DFT-LDA gives Ti5Co4Al (space group P4/mmm, No. 123) (remark: doubtful: it relaxed to a cell whose proportions differ from the given one's by over 8%) a formation energy per atom of -0.43 eV per atom. PBEsol+DMFT gives CrVHfN3 (space group P3m1) a long-time d-shell moment in the paramagnet (maximum over sites) of 2.416 μB and a largest unscreened (instantaneous) d-shell local moment of 2.751 μB. SevenNet-0 (machine-learned potential) predicts that Lu2BiO2 (space group I4/mmm) (remark: without LO-TO splitting) has an ω_max(Γ) of 424 1/cm. DFT (PBEsol) predicts that dhcp Al (space group P63/mmc) (+0.75% biaxial strain in the (0001) plane) has a lowest zone-centre optic mode frequency (negative when imaginary) of 85.19 1/cm.